We ran HSE06 hybrid DFT on fluorine at the nitrogen position neighboring tin at the gallium position (FN–SnGa) in GaN and found that its Eb (positive = bound) for F_N^{••} + Sn_Ga^{•} ⇌ (F_N-Sn_Ga)^{•••} is -1.39 eV and its Eb (positive = bound) for F_N^{×} + Sn_Ga^{•} ⇌ (F_N-Sn_Ga)^{•} is 1.49 eV.
We ran HSE06 hybrid DFT on Be on Ga's site next to a vacancy of Ga in zinc-blende GaAs (space group F-43m) (remark: Be_Ga–v_Ga can rearrange into a lower defect; v_Ga can rearrange into a lower defect) and found that its Eb (positive = bound) for Be_Ga′ + Vac_Ga^{×} ⇌ (Be_Ga-Vac_Ga)′ is -0.02 eV, its Eb (positive = bound) for Be_Ga′ + Vac_Ga′ ⇌ (Be_Ga-Vac_Ga)′′ is -0.18 eV, its Eb (positive = bound) for Be_Ga′ + Vac_Ga′′ ⇌ (Be_Ga-Vac_Ga)′′′ is -0.37 eV and its Eb (positive = bound) for Be_Ga′ + Vac_Ga′′′ ⇌ (Be_Ga-Vac_Ga)′′′′ is -0.92 eV.
When carbon at the oxygen position neighboring sulfur at the oxygen position (CO–SO) in m-HfO2 is calculated with HSE06 hybrid DFT (remark: the host may rearrange around C_O–S_O(+8); C_O–S_O(+8) may not be converged; the host may rearrange around C_O(+6); C_O(+6) may not be converged; S_O(+8) may not be converged; a level of C_O–S_O may be missing), the Eb (positive = bound) for Fermi level at the host's own trapped hole's level is -6.20 eV.
When carbon at the oxygen position neighboring molybdenum at the indium position (CO–MoIn) in c-In2O3 is calculated with HSE06 hybrid DFT (remark: a level of C_O–Mo_In may be missing), the Eb (positive = bound) for C_O^{••} + Mo_In^{•} ⇌ (C_O-Mo_In)^{•••} is 0.62 eV and the Eb (positive = bound) for C_O^{••} + Mo_In^{•} + 2 e⁻ ⇌ (C_O-Mo_In)^{•} is 2.01 eV.
When titanium at the aluminum position neighboring zirconium at the aluminum position (TiAl–ZrAl) in alpha-Al2O3 (space group R-3c, #167) is calculated with HSE06 hybrid DFT, the Eb (positive = bound) for Ti_Al^{•} + Zr_Al^{•} ⇌ (Ti_Al-Zr_Al)^{••} is -0.35 eV, the Eb (positive = bound) for Ti_Al^{×} + Zr_Al^{•} ⇌ (Ti_Al-Zr_Al)^{•} is 0.13 eV, the Eb (positive = bound) for Ti_Al^{×} + Zr_Al^{×} ⇌ (Ti_Al-Zr_Al)^{×} is 1.22 eV, the Eb (positive = bound) for Ti_Al′ + Zr_Al^{×} ⇌ (Ti_Al-Zr_Al)′ is 1.07 eV and the Eb (positive = bound) for Ti_Al′ + Zr_Al′ ⇌ (Ti_Al-Zr_Al)′′ is 0.69 eV.
We ran PBE0 on Cl on O's site next to interstitial O in monoclinic ZrO2 (space group P21/c) and found that its Eb (positive = bound) for Cl_O^{•} + O_i^{×} ⇌ (Cl_O-O_i)^{•} is 0.26 eV, its Eb (positive = bound) for Cl_O^{•} + O_i′′ ⇌ (Cl_O-O_i)′ is 0.98 eV and its Eb (positive = bound) for Cl_O^{×} + O_i′′ ⇌ (Cl_O-O_i)′′ is 0.74 eV.
We ran HSE06 hybrid DFT on an oxygen vacancy defect neighboring an oxygen vacancy defect (VO–VO) in HfZrO4 (space group Pc, #7) (long-range-ordered alloy) and found that its Eb (positive = bound) for Fermi level at the host's own trapped hole's level is -0.10 eV, its Eb (positive = bound) for EF = Ev + Eg/2 is -0.10 eV, its Eb (positive = bound) for n-type limit, EF = Ec is 0.32 eV and its Eb (positive = bound) for neutral pair from neutral constituents is 0.01 eV.
We ran HSE06 hybrid DFT on Ga on Sn's site next to a vacancy of O in rutile SnO2 (space group P42/mnm) and found that its Eb (positive = bound) for Ga_Sn^{×} + Vac_O^{••} ⇌ (Ga_Sn-Vac_O)^{••} is 0.90 eV and its Eb (positive = bound) for Ga_Sn′ + Vac_O^{••} ⇌ (Ga_Sn-Vac_O)^{•} is 1.49 eV.
When an aluminum vacancy defect neighboring a nitrogen vacancy defect (VAl–VN) in AlN is calculated with HSE06 hybrid DFT (remark: v_Al can rearrange into a lower defect), the Eb (positive = bound) for Vac_Al^{•} + Vac_N^{••} ⇌ (Vac_Al-Vac_N)^{•••} is 2.30 eV, the Eb (positive = bound) for Vac_Al^{•} + Vac_N^{•} ⇌ (Vac_Al-Vac_N)^{••} is 2.84 eV, the Eb (positive = bound) for Vac_Al^{×} + Vac_N^{•} ⇌ (Vac_Al-Vac_N)^{•} is 2.66 eV, the Eb (positive = bound) for Vac_Al′ + Vac_N^{•} ⇌ (Vac_Al-Vac_N)^{×} is 2.99 eV, the Eb (positive = bound) for Vac_Al′′ + Vac_N^{•} ⇌ (Vac_Al-Vac_N)′ is 3.00 eV and the Eb (positive = bound) for Vac_Al′′′ + Vac_N^{•} ⇌ (Vac_Al-Vac_N)′′ is 3.31 eV.
When germanium at the silicon position neighboring antisite silicon on the nitrogen sublattice (GeSi–SiN) in β-Si3N4 is calculated with HSE06 hybrid DFT (remark: Ge_Si–Si_N can rearrange into a lower defect), the Eb (positive = bound) for p-type limit, EF = Ev is 3.03 eV and the Eb (positive = bound) for EF = Ev + Eg/2 is 1.72 eV.
When nitrogen at the oxygen position neighboring tin at the indium position (NO–SnIn) in InGaZnO4 (space group P2/m, #10) (long-range-ordered alloy) is calculated with r2SCAN meta-GGA (remark: N_O–Sn_In(+5) may not be converged; N_O(+4) may not be converged), the Eb (positive = bound) for N_O^{••••} + Sn_In^{•} ⇌ (N_O-Sn_In)^{•••••} is -1.29 eV.
We ran HSE06 hybrid DFT on N on O's site next to Si on Sc's site in cubic Sc2O3 (space group Ia-3) and found that its Eb (positive = bound) for N_O′ + Si_Sc′ ⇌ (N_O-Si_Sc)′′ is 0.49 eV.
We ran r2SCAN meta-GGA on zirconium at the silicon position neighboring zirconium at the silicon position (ZrSi–ZrSi) in α-quartz SiO2 (space group P3_221, #154) and found that its Eb (positive = bound) for Zr_Si^{×} + Zr_Si^{×} ⇌ (Zr_Si-Zr_Si)^{×} is -0.22 eV and its Eb (positive = bound) for Zr_Si′ + Zr_Si^{×} ⇌ (Zr_Si-Zr_Si)′ is 0.32 eV.
We ran r2SCAN meta-GGA on magnesium at the silicon position neighboring oxygen at an interstitial site (Mg_Si–O_i) in 4H-SiC (space group P6_3mc, #186) and found that its Eb (positive = bound) for Mg_Si^{×} + O_i^{•} ⇌ (Mg_Si-O_i)^{•} is 1.71 eV, its Eb (positive = bound) for Mg_Si^{×} + O_i^{×} ⇌ (Mg_Si-O_i)^{×} is 1.69 eV, its Eb (positive = bound) for Mg_Si′ + O_i^{×} ⇌ (Mg_Si-O_i)′ is 1.47 eV and its Eb (positive = bound) for Mg_Si′′ + O_i^{×} ⇌ (Mg_Si-O_i)′′ is 0.34 eV.
We ran r2SCAN meta-GGA on phosphorus at the silicon position neighboring yttrium at the hafnium position (PSi–YHf) in HfSiO4 (space group I4_1/amd, #141) and found that its Eb (positive = bound) for P_Si^{•} + Y_Hf′ ⇌ (P_Si-Y_Hf)^{×} is 0.47 eV and its Eb (positive = bound) for P_Si′ + Y_Hf′ ⇌ (P_Si-Y_Hf)′′ is 0.00 eV.
When antisite oxygen on the nitrogen sublattice neighboring a silicon vacancy defect (ON–VSi) in sinoite (Si2N2O) is calculated with PBE0 (remark: O_N–v_Si can rearrange into a lower defect; v_Si(-3) may not be converged; v_Si can rearrange into a lower defect), the Eb (positive = bound) for O_N^{•} + Vac_Si′′′ ⇌ (O_N-Vac_Si)′′ is 4.40 eV.